ZnBe$_{2}$Te$_{3}$ (space group No. 36); hybrid DFT (HSE06); mean atomic volume 24.4 Å³ per atom
Ca$_{3}$N (space group No. 167); DFT (r2SCAN); mean atomic volume 26.3 Å³ per atom
wurtzite beryllium telluride (space group No. 186); HSE06+D3; calculated energy gap 2.75 eV [measured: BeTe (F-43m): band gap = 2.8 eV (indirect)]
Cs$_{3}$YBiSb (space group No. 57); DFT (r2SCAN); bulk modulus 12 GPa
NaCu$_{3}$Re$_{6}$Te$_{3}$S$_{8}$ (space group No. 167); DFT (r2SCAN); mean atomic volume 23.6 Å³ per atom
Mg$_{2}$Pt$_{3}$O$_{8}$ (space group No. 166); DD-r2SCANH with spin-orbit coupling; calculated energy gap 3.92 eV
monoclinic zirconium molybdate (space group No. 15), temperature: 300; r2SCAN+rVV10; max. principal κ$_{L}$ (300 K, BTE, r2SCAN) 8.93 W/m-K; lattice contribution to the thermal conductivity at room temperature (directional average, single isotope per element, r2SCAN + BTE) 6.21 W/m-K; proportion of heat-carrying phonon scattering due to four-phonon interactions in an r2SCAN BTE calculation at room temperature 8.0 %; phonon mean free path at 50% cumulative lattice thermal conductivity at room temperature (BTE, r2SCAN) 40.8 nm; κ$_{L}$ along a at room temperature (BTE, r2SCAN) 2.66 W/m-K; b-axis κ$_{l}$ at room temperature obtained by solving the BTE with the r²SCAN functional 7.45 W/m-K
KHg (space group No. 221); r2SCAN+rVV10; total magnetic moment per atom 0.00 μ_B/atom
TiSn$_{2}$O$_{4}$ (space group No. 135); r2SCAN+U; E$_{form}$ -2.24 eV/atom
MgFeScO$_{4}$ (space group No. 160); r2SCAN+U; total magnetic moment per atom 0.00 μ_B/atom
MoOF2 (space group Cmcm); r2SCAN+U+rVV10; density ρ 4.97 g/cm3; energy relative to competing phases 104 meV per atom
Zn$_{4}$H$_{2}$SCl$_{4}$ (space group No. 36), temperature: 300; hybrid DFT (HSE06); phonon thermal conductivity in the direction of highest conductivity at room temperature from HSE06 Boltzmann transport calculations 0.76 W/m-K; average lattice thermal conductivity without isotope scattering at room temperature from the Boltzmann transport equation using HSE06 0.73 W/m-K; relative weight of the four-phonon channel in the scattering of phonons that carry heat, from HSE06-based Boltzmann transport at room temperature 43.3 %; HSE06 BTE mean free path Λ$_{50}$ at 50% thermal conductivity accumulation at room temperature 9.0 nm; a-axis lattice thermal conductivity at room temperature (BTE, HSE06) 0.74 W/m-K; lattice thermal conductivity κ$_{b}$ at room temperature from HSE06 BTE calculations 0.67 W/m-K